At the PBEsol level, gold indium telluride (AuInTe2) (space group P1) shows a bulk modulus K of 28 GPa. At the PBEsol level, Al2B3N4P (space group Imm2) shows a bulk modulus K of 238 GPa. At the PBEsol level, intermetallic V2CrMoPt8 (space group Fmmm) (remark: not the ground state) shows a bulk modulus K of 278 GPa. According to SevenNet-0 (machine-learned potential), calcium tin fluoride (Ca2SnF8) (space group C2/m) has a bulk modulus K of 57 GPa. According to PBEsol, calcium thallium nitride (CaTlN) (space group P4/nmm) has a bulk modulus K of 66 GPa. At the PET-OMat-S (machine-learned potential) level, cobalt iridium nickel silicide (Co3Ir3Ni2Si4) (space group I-42m) shows a bulk modulus K of 193 GPa. According to PET-MAD-S 1.6 (machine-learned potential), Sc4HfRu (space group P4/mmm) has a bulk modulus K of 63 GPa. At the HSE03 level, intermetallic HfPdCuIn (space group F-43m) shows a bulk modulus K of 140 GPa. According to HSE06, intermetallic MgLa2Ga3 (space group P4/mmm) has a bulk modulus K of 54 GPa. According to LDA, half-Heusler ZrPdGe (space group F-43m) has a bulk modulus K of 154 GPa. At the PBEsol level, Zn2SnTeSe3 (space group Cm) shows a bulk modulus K of 41 GPa. At the PBEsol level, zirconium aluminum silicide (ZrAl2Si) (space group I4/mmm) shows a bulk modulus K of 118 GPa. According to HSE06, ordered Cd0.75Hg0.25Pt (space group I4/mmm) has a bulk modulus K of 155 GPa. At the SevenNet-0 (machine-learned potential) level, RbLiSO4 (lithium rubidium sulphate) (space group F-43m) shows a bulk modulus K of 39 GPa. At the PBEsol level, ScPtAs (space group F-43m) shows a bulk modulus K of 131 GPa. According to MACE-MPA-0 (machine-learned potential), Hg7Se6Te (space group R3m) has a bulk modulus K of 39 GPa. At the MACE-MPA-0 (machine-learned potential) level, PbB2GeO6 (space group R-3) shows a bulk modulus K of 120 GPa. According to Stillinger-Weber (force field), Zn3STe2 (space group Cmc21) has a bulk modulus K of 83 GPa. At the PBEsol level, MgZnGa4O8 (space group R3m) shows a bulk modulus K of 183 GPa. At the optB88-vdW level, CsLi2ScBr6 (space group R-3) shows a bulk modulus K of 18 GPa. At the PBEsol level, Si2CSn (space group Fmm2) shows a bulk modulus K of 100 GPa. At the LDA level, CaB2C2 (space group Pnnm) shows a bulk modulus K of 135 GPa. According to PBEsol, silver scandium sulfide (AgScS2) (space group P-4m2) has a bulk modulus K of 65 GPa. At the PBEsol level, SrCaPI (space group R3m) shows a bulk modulus K of 34 GPa.